Computed values

With HSE06, we obtain for the (10$\bar{1}$7) surface plane of LaCaPS in R3m (terminated by half a plane of S, with La beneath, from the bulk band edges) an ionization potential of 4.67 eV.
Calculations on the (001) surface of CsCu5Se3 in Pmma (ending in Cs over 2 Se, from the bulk band edges) with r2SCAN (remark: The ionisation energy lies outside the usual range, so it may be wrong) yield an ionization potential of 1.42 eV.